With HSE06 on r²SCAN+rVV10 geometries, we obtain for a vacuum-separated HfO2 (100) slab containing 6 cation planes and constructed from the antipolar orthorhombic structure (space group Pbca) (Miller indices referred to a 10.0 × 5.2 × 5.0 Å cell, 1 HF adsorbed per 26 Å² surface cell on each side) (remark: not checked against measurements; sensitive to the arrangement of H; the k-mesh can miss a band edge) an ionisation energy (mean of both faces) of 8.97 eV, an E_vac − E_CBM averaged over both faces of 3.02 eV and a calculated band-gap energy (counting any surface states) of 5.94 eV. With rev-vdW-DF2, we obtain for SiHF3* → SiHF2* + F* on the Si-terminated NbSi2(10-12) surface (remark: not checked against measurements) a ΔE_rxn (species adsorbed separately) of -0.30 eV. With r²SCAN-D4/SMD//B3LYP-D4, we obtain for the aqueous cleavage of the Si-O bond of SiF3-OB(OH)3⁻ (a cluster model of borosilicate glass) by HF2⁻ (3 further explicit waters, etchant at 1 mol/L, associative path) (remark: this method missed its lab check; continuum solvation is poor at so high a charge) a Gibbs energy of activation at 25 °C taken as the largest increase from the reactants or any preceding minimum of 27.4 kJ mol⁻¹ and a log₁₀(k_TST/s⁻¹) per bond (25 °C, [etchant] = 1 M) of 8.0. With B2GP-PLYP-D3(BJ)//ωB97X-D3(BJ), we obtain for the gas-phase dissociative ionization e⁻ + WCl5(NCO) → WCl4(NCO) + Cl⁺ + 2 e⁻ (remark: not checked against measurements) a thermochemical threshold E_th(0 K) of 15.33 eV. Calculations on the gas-phase reaction NiCl2 + NH3 → NiCl(NH2) + HCl with transition-state theory on ωB97M-V//PBE0-D3(BJ) (remark: not checked against measurements; the saddle lies below the separated products; the barrier from the reactants' complex may be much higher) yield a log10 k_eff (s⁻¹) per molecule at 100 Pa co-reactant pressure and 200 °C of -3.8, a log10 k_eff (s⁻¹) per molecule at 100 Pa co-reactant pressure and 300 °C of -2.3 and a log10 k_eff (s⁻¹) per molecule at 100 Pa co-reactant pressure and 400 °C of -1.3. Calculations on adsorbed ZnCl2 on Rh(111) with detailed balance with unit sticking on RPBE//rev-vdW-DF2 (remark: the same calculation in rev-vdW-DF2 missed its lab check on binding energies; some starts fell apart, so it may be short-lived) yield a log10(k_des/s⁻¹) at 200 °C of 8.4, a log10(k_des/s⁻¹) at 300 °C of 9.6 and a log10(k_des/s⁻¹) at 400 °C of 10.4. Calculations on Ga on Si's site next to a vacancy of Si in diamond cubic Si (space group Fd-3m) (net spin 0 μB at charge +1 and 1 μB at charge 0) with DD-r²SCAN (remark: such values missed their lab check) yield a reorganisation energy λ for q = +1, starting at the q = 0 equilibrium geometry of 0.13 eV, a Huang–Rhys factor in charge state +1, starting from the geometry of charge state 0 of 9.7, a ħΩ (charge +1, +1/0 configuration coordinate) of 14 meV, a reorganisation energy λ for q = 0, starting at the q = +1 equilibrium geometry of 0.10 eV, a Huang–Rhys factor in charge state 0, starting from the geometry of charge state +1 of 8.0 and a ħΩ (charge 0, +1/0 configuration coordinate) of 12 meV. Calculations on bismuth interstitial in amorphous SiO2 (most stable site in each amorphous cell, cell-averaged) with HSE06 on r²SCAN geometries (remark: not checked against measurements; a learned potential made the glass) yield a (+2/+3) charge transition level above the VBM of 1.33 eV, a (+1/+2) charge transition level above the VBM of 2.39 eV, a (0/+1) charge transition level above the VBM of 3.83 eV and a (-1/0) charge transition level above the VBM of 6.23 eV. Calculations on an O atom (neighbours Ga at 1.85 Å (which has 4 O), Zn at 1.94 Å (4 O), In at 2.31 Å (7 O), In at 2.48 Å (6 O); 2.56 Å from the defect) at interstitial H (charge 0; as H on metal; nearest metals Zn at 1.7 Å, Zn at 2.8 Å, Ga at 2.9 Å, In at 3.2 Å and In at 3.3 Å) in amorphous In-Ga-Zn oxide (In:Ga:Zn = 2:1:2) with LAK on r²SCAN geometries (remark: a learned potential made the glass; the structure isn't a minimum in HSE06; this form is never the stable one in HSE06) yield an isotropic hyperfine interaction constant of the ¹⁷O nucleus of -38.3 MHz, a ¹⁷O HFC tensor principal value of least magnitude of -20.9 MHz, a principal ¹⁷O HFCC (middle in magnitude) of -21.2 MHz and a largest-magnitude principal value of the ¹⁷O hyperfine tensor of -72.8 MHz. With ωB97M-V//ωB97X-D3(BJ), we obtain for gaseous BeCl (name: beryllium monochloride) a weight of Be-centered 2s orbitals in the vertical-ionization hole orbital of 76 %, a weight of Cl-centered 3p orbitals in the vertical-ionization hole orbital of 8 %, a fraction of the vertically ionized orbital outside the occupied free-atom shells of 14 % and an RMS radius of the orbital vacated by vertical ionization of 1.5 Å. Calculations on an O atom (bonded to 3 In and 1 Zn; 2.82 Å from the defect) at an O vacancy holding two H (charge +2; as one H on metal and a hydroxyl; the missing O was bonded to 3 In; nearest metals In at 2.1 Å, In at 2.1 Å, In at 2.3 Å, In at 3.4 Å and In at 3.6 Å) in a-InZnO (In:Zn = 5:1) with r²SCAN (remark: such values missed their lab check; a learned potential made the glass; includes a lasting rearrangement of the glass) yield a ¹⁷O quadrupole coupling constant (C_Q) of 3.07 MHz and a η_Q of 0.58. With r²SCAN+rVV10//rev-vdW-DF2, we obtain for the reaction SiH2CH3* → CH3* + SiH2* on Si-terminated MnP-type RhSi(011) (axes b < a < c) (remark: the same calculation in rev-vdW-DF2 missed its lab check) an activation energy (E_a) relative to the adsorbed reactant state of 0.80 eV.